Calculations on tetragonal copper gold gallium telluride CuAuGa2Te4 [#82] with r2SCAN yield a magnetic moment of 0.00 μB per atom.
Calculations on monoclinic hafnium zirconium tantalum oxide HfZr2Ta2O11 [#5] with r2SCAN yield a magnetic moment of 0.00 μB per atom.
With r2SCAN+rVV10, we obtain for monoclinic dysprosium sulfide DyS2 [#14] (remark: 4f moments left out) a magnetic moment of 0.00 μB per atom.
With r2SCAN, we obtain for Ca2TiTa2N5 [R3m] a magnetic moment of 0.00 μB per atom.
Calculations on NaLu6Sn2N9 [P-31m] with r2SCAN+rVV10 yield a magnetic moment of 0.00 μB per atom.
Calculations on rhombohedral magnesium copper arsenide MgCu4As2 [#166] with r2SCAN yield a magnetic moment of 0.00 μB per atom.
Calculations on tetragonal Ge2Si [#96] with r2SCANh yield a magnetic moment of 0.00 μB per atom.
With r2SCAN, we obtain for triclinic Al2Cs2OSe3 [#2] a magnetic moment of 0.00 μB per atom.
With r2SCAN, we obtain for rhombohedral strontium copper silicide SrCu2Si [#166] a magnetic moment of 0.00 μB per atom.
Calculations on tetragonal cesium rubidium lead silicide Cs3RbPb2Si2 [#120] with HSE06 yield a magnetic moment of 0.00 μB per atom.
Calculations on trigonal lithium rhodium germanide LiRh3Ge6 [#164] with r2SCAN yield a magnetic moment of 0.00 μB per atom.
Calculations on orthorhombic Cu-In-Sn compound Cu4In2Sn [#63] with r2SCAN yield a magnetic moment of 0.00 μB per atom.
Calculations on trigonal magnesium iridium phosphide MgIr2P2 [#154] with PBEsol yield a magnetic moment of 0.00 μB per atom.
Calculations on cubic actinium rhodium hydride Ac4RhH12 [#229] with r2SCAN yield a magnetic moment of 0.00 μB per atom.
Calculations on tetragonal Nb-Zn-Ga compound NbZn2Ga [#123] with r2SCAN yield a magnetic moment of 0.00 μB per atom.
Calculations on hexagonal gold vanadium sulfide AuVS2 [#194] with r2SCAN yield a magnetic moment of 0.00 μB per atom.
Calculations on hexagonal LiBC [#194] with r2SCAN+rVV10 yield a magnetic moment of 0.00 μB per atom.
With r2SCAN, we obtain for cubic In3SeS3 [#217] a magnetic moment of 0.00 μB per atom.
With r2SCAN, we obtain for KSrSbO3 [P213] a magnetic moment of 0.00 μB per atom.
Calculations on KMoF7 [R3] with r2SCAN+rVV10 yield a magnetic moment of 0.00 μB per atom.
Calculations on rhombohedral AlZnPSe [#160] with r2SCAN yield a magnetic moment of 0.00 μB per atom.
Calculations on trigonal ThMg2SiN4 [#152] with r2SCAN yield a magnetic moment of 0.00 μB per atom.
With r2SCAN, we obtain for tetragonal barium lanthanum cobalt sulfide BaLa2CoS5 [#140] a magnetic moment of 0.00 μB per atom.
Calculations on hexagonal potassium ruthenium hydride KRuH3 [#194] with r2SCAN yield a magnetic moment of 0.00 μB per atom.
With r2SCANh, we obtain for Sc2WO6 [Pbcn] a magnetic moment of 0.00 μB per atom.
With r2SCAN, we obtain for trigonal nickel oxide Ni11O12 [#164] a magnetic moment of 0.00 μB per atom.
With B3LYP, we obtain for Na2ZrS3 [C2/m] a magnetic moment of 0.00 μB per atom.
With HSE06+D3, we obtain for CuAlTe2 [I-42d] a magnetic moment of 0.00 μB per atom.
Calculations on rhombohedral MgSi2As2Br2 [#166] with r2SCAN+rVV10 yield a magnetic moment of 0.00 μB per atom.
Calculations on orthorhombic PtGeS [#29] with r2SCAN yield a magnetic moment of 0.00 μB per atom.
Calculations on triclinic BeZnCuAg3Si2Se7S [#1] with r2SCAN yield a magnetic moment of 0.00 μB per atom.
Calculations on hexagonal Tm9Ca4O8H4F15 [#186] with r2SCAN (remark: 4f moments left out) yield a magnetic moment of 0.00 μB per atom.